Simulation summary

Q: What does MACE-MPA-0 (machine-learned potential) give for Ti2NbB4 (Immm, no. 71) (remark: without LO-TO splitting)?
A: The highest zone-center phonon is 763 cm-1.

Q: What does PBEsol give for PdSnS (Pca21) (remark: without LO-TO splitting)?
A: The highest zone-center phonon is 314 cm-1.

Q: What does PBEsol give for InB2P2As (P3m1, no. 156) (remark: without LO-TO splitting)?
A: The highest zone-center phonon is 705 cm-1.

Q: What does MACE-MPA-0 (machine-learned potential) give for Y2HfRh2 (P4/mbm, no. 127) (remark: without LO-TO splitting)?
A: The highest zone-center phonon is 167 cm-1.

Q: What does PET-OMat-S (machine-learned potential) give for LiTiFePt (F-43m, no. 216) (remark: without LO-TO splitting)?
A: The highest zone-center phonon is 453 cm-1.

Q: What does PET-OMat-S (machine-learned potential) give for CsSnSb (P6_3mc, no. 186) (remark: without LO-TO splitting)?
A: The highest zone-center phonon is 157 cm-1.

Q: What does PBEsol give for WRuNiSi3 (R3m, no. 160) (remark: without LO-TO splitting)?
A: The highest zone-center phonon is 353 cm-1.

Q: What does PBEsol give for Ca2Ni2Zn (Immm, no. 71) (remark: without LO-TO splitting)?
A: The highest zone-center phonon is 222 cm-1.